First-principles data

interstitial H near the interface of Si3N4 on Si(111), 3.1 Å into the amorphous Si3N4 from interface 2, bonded to 2 Si at charge +1, bonded to 1 Si at charge -1 by HSE (remark: one site in one model; shallow levels aren't counted; includes a wider rearrangement of the stack) -> single stable charge state over the full range of EF in the Si gap 1 e